{"formula": "La2AgPdO6", "sg": "P-1", "xc": "r2SCAN", "formation energy relative to the convex hull [meV per atom]": 14, "E_coh [eV/atom]": 5.27, "density ρ [g/cm3]": 7.24}
{"formula": "Na3SmDy2Se6", "sg": "C2/m", "xc": "r2SCAN+rVV10", "atomic volume [Å3/atom]": 25.4}
{"formula": "NaSm(SeO3)(SeO4)", "sg": "P2_1/c", "xc": "r2SCAN shifted to the HSE06 gap", "refractive index in the long-wavelength limit": 1.80, "high-frequency dielectric constant ε_∞": 3.24, "real refractive index (589 nm)": 1.83, "optical anisotropy Δn in the long-wavelength limit": 0.109, "birefringence at a wavelength of 589 nm": 0.116, "Abbe number": 45}
{"formula": "Ta6MnGa2", "sg": "P-62m", "xc": "r2SCAN", "bulk modulus B [GPa]": 208}
{"formula": "Nb-Pd-Al compound Nb2PdAl", "sg": "P4/mmm", "xc": "r2SCAN", "absorption cross section per unit volume of a small sphere in water from 400 to 700 nm [μm²/μm³]": 15, "absorption cross section per unit volume of a small sphere in water from 700 to 1350 nm [μm²/μm³]": 4.0}
{"formula": "Ni25Si9 (nickel silicide)", "sg": "P-3", "xc": "r2SCAN", "mean Bader atomic volume of nickel [Å³]": 10.8, "mean Bader atomic volume of silicon [Å³]": 10.2}
{"formula": "Sc-Mo-Fe compound ScMoFe4", "sg": "F-43m", "xc": "r2SCAN + SOC", "spin part of the magnetisation [T]": 1.18}
{"formula": "Ca-Ag-Ga compound Ca8Ag2Ga", "sg": "Cm", "xc": "r2SCAN", "4d orbital population per Ag atom (occupied states)": 9.9, "E_F-referenced center of mass of the occupied Ag 4d partial DOS [eV]": -5.09, "4s orbital population per Ga atom (occupied states)": 1.7, "E_F-referenced center of mass of the occupied Ga 4s partial DOS [eV]": -5.79, "4p orbital population per Ga atom (occupied states)": 3.8, "E_F-referenced center of mass of the occupied Ga 4p partial DOS [eV]": -1.16}
{"formula": "Nb5Ru6Cu", "sg": "Immm", "xc": "r2SCAN", "450 nm reflectance [%]": 61, "550 nm reflectance [%]": 60, "633 nm reflectance [%]": 58, "650 nm reflectance [%]": 57}
{"formula": "Ca-Ga-Bi compound Ca2GaBi4", "sg": "I4/mmm", "xc": "r2SCAN+rVV10", "shear modulus G [GPa]": 19.4, "Young's modulus E [GPa]": 50.7, "Poisson ratio": 0.31, "density ρ [g/cm3]": 7.65, "hydrostatic bulk modulus [GPa]": 43.7, "A_U": 0.66}
{"formula": "C7H11ClN2O2S", "sg": "P-1", "xc": "r2SCAN+rVV10", "electron effective mass [m₀]": 21.00}
{"formula": "BaRhPdAs2 (barium rhodium palladium arsenide)", "sg": "I-4m2", "xc": "r2SCAN", "atomic volume [Å3/atom]": 22.2}
{"formula": "ZrMnAl2", "sg": "Cmcm", "xc": "r2SCAN", "bare conduction-electron plasma energy E_p [eV]": 3.08, "minimum Drude plasma frequency over polarization directions [eV]": 2.70, "first (lowest) plasmon energy [eV]": 16.54, "opaque-surface solar absorptance α_sol [%]": 45, "luminous transmittance of a 10 nm thick film [%]": 22, "spectral width of the hyperbolic regime [eV]": 0.00}
{"formula": "Mg2CrO4 (magnesium chromium oxide)", "sg": "C2/c", "xc": "r2SCAN+U", "Weiss temperature [K]": 33}
{"formula": "Ru-Pd-Al compound RuPdAl2", "sg": "P4/mmm", "xc": "r2SCAN", "ρλ product along the least favorable axis [×10⁻¹⁶ Ω m²]": 24.4}
{"formula": "Ca4Cu3Am2O8Cl4", "sg": "I4/mmm", "xc": "r2SCAN+U+rVV10", "Cu–O nearest-neighbor distance [Å]": 1.94, "Am–O nearest-neighbor distance [Å]": 2.31, "Ca–O nearest-neighbor distance [Å]": 2.47, "Cu–Cl nearest-neighbor distance [Å]": 2.71}
{"formula": "MnNiRuGe (manganese nickel ruthenium germanide)", "sg": "F-43m", "xc": "r2SCAN", "formation energy per atom [eV/atom]": -0.29}
{"formula": "Ni12GaAs3 (nickel gallium arsenide)", "sg": "P4/mmm", "xc": "r2SCAN", "Ni–As nearest-neighbor distance [Å]": 2.46, "NN Ni–Ni separation [Å]": 2.49, "Ni–Ga nearest-neighbor distance [Å]": 2.51}
{"formula": "Cs2KBr3 (cesium potassium bromide)", "sg": "P-3m1", "xc": "r2SCAN+rVV10", "K quadrupolar coupling magnitude [MHz]": 1.15, "highest zero-field quadrupole resonance frequency of the K nuclei [MHz]": 0.575}
{"formula": "HfI2Br2", "sg": "P2/c", "xc": "r2SCAN+rVV10", "formation energy per atom [eV/atom]": -1.29}
{"formula": "ScCoRu", "sg": "Imma", "xc": "r2SCAN", "3d orbital population per Sc atom (occupied states)": 1.8, "E_F-referenced center of mass of the occupied Sc 3d partial DOS [eV]": -2.17, "3d orbital population per Co atom (occupied states)": 7.7, "E_F-referenced center of mass of the occupied Co 3d partial DOS [eV]": -2.47, "4d orbital population per Ru atom (occupied states)": 7.4, "E_F-referenced center of mass of the occupied Ru 4d partial DOS [eV]": -2.88}
{"formula": "Ca-Ag-Zn compound Ca3Ag3Zn2", "sg": "Cmcm", "xc": "r2SCAN", "4d orbital population per Ag atom (occupied states)": 9.9, "E_F-referenced center of mass of the occupied Ag 4d partial DOS [eV]": -5.13, "3d orbital population per Zn atom (occupied states)": 10, "E_F-referenced center of mass of the occupied Zn 3d partial DOS [eV]": -7.49}
{"formula": "Y-Zn-In compound Y3Zn9In2", "sg": "Immm", "xc": "r2SCAN", "5p orbital population per In atom (occupied states)": 3.2, "E_F-referenced center of mass of the occupied In 5p partial DOS [eV]": -2.99}
{"formula": "K6Po2O", "sg": "P-3m1", "xc": "r2SCAN shifted to the HSE06 gap + SOC", "refractive index in the long-wavelength limit": 2.08, "high-frequency dielectric constant ε_∞": 4.33, "real refractive index (589 nm)": 2.32, "optical anisotropy Δn in the long-wavelength limit": 0.016, "birefringence at a wavelength of 589 nm": 0.039, "threshold energy for direct absorption of 1 per micrometer [eV]": 1.78}